Computed values

gaseous Co(CO)2(NO)(CNMe), name: dicarbonyl(methyl isocyanide)(nitrosyl)cobalt / ωB97X-D3(BJ) / energy of zero-point vibrations 1.948 eV